Compound	Space group	Case	Functional	Remark	top zone-centre optical mode [1/cm]
cubic BiRhHf	F-43m	-	r2SCAN meta-GGA	without LO-TO splitting	186
monoclinic BiSrBS4	C2/m	(100) biaxial strain, ε = +1.2%	r2SCAN meta-GGA	without LO-TO splitting	897
SrPd2In	P63/mmc	-1% uniaxial strain along [11-20]	PET-OMat-S (machine-learned potential)	without LO-TO splitting	176
orthorhombic GaLa2Te	Cmcm	-	DFT (PBEsol)	without LO-TO splitting	161
orthorhombic Co2WTa3	Fmm2	+1.5% biaxial strain in (001), no Poisson relaxation	MACE-MPA-0 (machine-learned potential)	without LO-TO splitting	191
SrCa2Sb2	P-3m1	-	DFT-LDA	without LO-TO splitting	197
cubic AuNa2Br	Fm-3m	-	PET-MAD-S 1.6 (machine-learned potential)	without LO-TO splitting	145
trigonal Ru2TiCN2	P-3m1	-	PET-OMAD-S (machine-learned potential)	without LO-TO splitting	525
rhombohedral AlLaO3	-	sheared by +1.5% between the [1-100] and [11-20] axes	DFT (PBEsol)	without LO-TO splitting	751
orthorhombic MnBa2O3	Immm	-	DFT (PBEsol)	without LO-TO splitting	479
trigonal ordered In0.5Ga0.5P0.25Sb0.75	P3m1	uniaxial strain ε = -0.8% along [0001]	PET-OMAD-S (machine-learned potential)	without LO-TO splitting	304
orthorhombic AlRhMo2	Pmmm	-	PET-OMAD-S (machine-learned potential)	without LO-TO splitting	345
rhombohedral Bi3GaAl2Rb3H3	R3	uniaxial strain ε = +1% along [1-100]	r2SCAN meta-GGA	without LO-TO splitting	1614
tetragonal Zn2PdBaSi	I4mm	-	DFT (PBEsol)	without LO-TO splitting	285
cubic AlIrRuHf	F-43m	fixed TiRuIrAl cell	rev-vdW-DF2	without LO-TO splitting	331
Au4Se4Br3Cl	P1	-	DFT (PBEsol)	without LO-TO splitting	321